Calculated properties

With HSE06, we obtain for HgZnSn$_2$Sb$_4$ (Aem2, #39) a calculated bandgap energy of 0.00 eV. With r²SCAN, we obtain for Nb$_2$BiS$_6$ (C2/m, #12) ((001)-plane biaxial strain: -1.5%) a calculated bandgap energy of 0.00 eV.